Ir(C2H4)2Cp adsorbed on Ir(111) precovered with 7.4 O per nm², periodic surface cell of 1.61 square nanometres by RPBE//rev-vdW-DF2 (remark: the same calculation in rev-vdW-DF2 missed its lab check on clean surfaces) => formation energy (against Ir(C2H4)2Cp(g)) 0.23 eV, adsorption energy penalty vs. the clean surface (positive = weaker binding) -0.11 eV
Si–N bond cleavage in Si(CH3)2(NH2)-NHSiH3 (SiCN cluster model) by HF with H3PO4 in aqueous solution, 1 M pre-complexed etchant, +3 explicit H2O, associative route by PBE0-D3(BJ)/SMD//B3LYP-D4 (remark: this method missed its lab check) => ΔG(separated reactants → reactant complex) at 25 °C -34.1 kJ/mol, relative Gibbs energy of TS1 (Si-F bond forming and H transfer, 25 °C, separated reactants taken as zero) 4.0 kJ/mol, free energy of intermediate 1 (adduct) at 25 °C with respect to the separated reactants -21.1 kJ/mol, ΔG of the second intermediate vs. separated reactants (adduct, 25 °C) -42.0 kJ/mol, product-complex free energy at 25 °C, referenced to the free reactants -54.3 kJ/mol
slab model of the tetragonal Hf0.5Zr0.5O2 (112) surface (P42/nmc, free-standing, 8 cation layers), Miller indices referred to a 3.6 × 3.6 × 5.2 Å cell, alternating Hf and Zr planes, 1 NH3 adsorbed per 37 Å² cell on each surface by r²SCAN+rVV10 (remark: not checked against measurements; it may have no barrier to the lower form; only metastable) => in-plane polar displacement of cations relative to anions at the film centre (magnitude) 0.029 Å, magnitude of the out-of-plane cation off-centering relative to the anions at the slab center 0.007 Å
the reaction Rh(CH2CHCH2)(CO)2* → Rh(CH2CHCH2)(CO)* + CO* on Si-terminated MnP-type RhSi(011) (axes b < a < c) precovered with 12.6 H per nm², 1.58 nm² cell by rev-vdW-DF2 (remark: this method missed its lab check on clean surfaces' barriers; the surface itself rearranges; the layer rearranges into a higher form than its reference, and a lower one may exist; no saddle was found on the path; the clean surface's value is doubtful) => shift in the gas-referenced energy maximum of the proposed path relative to the clean surface 1.77 eV
the reaction AlH(CH3)2* → Al(CH3)2* + H* on Al-terminated γ-TiAl(110) precovered with 8.8 Cl per nm², 1.37 nm² cell by rev-vdW-DF2 (remark: this method missed its lab check on clean surfaces' barriers; the surface itself rearranges; the layer rearranges into a lower form than its reference; it may split as it lands; the layer has a lower arrangement that the search missed; counts from the reactant's rearranged layer; the top may be too high, as its layer is in a higher form than the reactant's; the search may have missed a lower arrangement of the layer; may include a further rebuilding of the surface; the layer is metastable) => E_TS − E_IS, with the adsorbed reactant as initial state 0.60 eV
BN in F-43m, Mg on B's site next to Mg on B's site, charge -1, spin 1/2, about C2v symmetry, nucleus: N with 3 B at 1.51 to 1.53 Å and 1 Mg at 1.84 Å, 2.75 Å from the atom with the most spin, mean of 2 alike by r²SCAN on HSE06 geometries => ¹⁴N quadrupole coupling constant e²qQ/h -2.53 MHz, integrated spin magnetization in the atom's Voronoi volume 0.106 electrons
Al diffusion along the Σ13 (431)[-111] symmetric tilt grain boundary in fcc Cu by r2SCAN meta-GGA (remark: this method missed its lab check; may depend on the cell's width) => energy barrier for Al interstitial or interstitialcy migration along [-111] 1.51 eV, energy barrier for Al interstitial or interstitialcy migration along [2-57] 1.51 eV
argutite (GeO2), N_O center, charge -1, C2v symmetry, local vibrational mode: the only one by RPBE at r²SCAN's lattice (remark: its lab check passed, but had no case like this) => harm. freq. 994 1/cm